Calculated properties

Within PBE0, the (110) surface of xenotime YPO4 (I41/amd) (4.9 Å film) is found to have an ionization potential of 8.88 eV.
The neutral V_S defect (site 2 of 5) in a sheet of Ti3S5Se (27-atom cell, from the pure elements) was studied in PET-OMat-S (machine-learned potential), where its formation enthalpy equals 1.76 eV.